hydroxylated α-cristobalite SiO2(101) (single silanols, 4.9 OH/nm²), band of the bend of OH bonded to Si (mixed with the Si-O stretch of OH bonded to Si; motion of the slab's own bonds; the higher in wavenumber of 2 such; 2 modes per cell) at the reacting site before the step O-SiMe3* + MoO2Cl2 → O-MoO2Cl* + SiMe3Cl (earlier: SiMe3(NMe2) binds at O-H and loses NMe2 as HNMe2), cell covering 1.6 square nanometres; r2SCAN+rVV10 (remark: not checked against measurements); infrared intensity (per cell, field normal to the surface): 0.5 km/mol
H-terminated Si(100)-(2×1) (one H per dimer atom), band of the bend of SiH bonded to three Si (2 modes per cell) at the reacting site before the step Si-H* + HfCl4 → Si-HfCl3* + HCl, cell covering 1.2 square nanometres; r2SCAN+rVV10 (remark: not checked against measurements); infrared intensity (per cell, field normal to the surface): 0.2 km/mol